DFT results

Q: What does HSEsol give for the tetragonal ThIrSi3 (100) surface [No. 107] (8.5 Å film)?
A: The N(E) within ~0.2 eV of EF is 0.240 states/eV per atom.